Simulation summary

When barium chromate(V) (#5) is calculated with r2SCAN+U, the shear modulus is 34.9 GPa, the Young's modulus is 91.3 GPa, the Poisson ratio is 0.31, the density is 5.24 g/cm³, the hydrostatic bulk modulus is 77.8 GPa and the universal anisotropy index is 0.28. In experiments on Ba3Cr2O8 (hexagonal, R-3m), the density is 5.25 g/cm³ (298 K).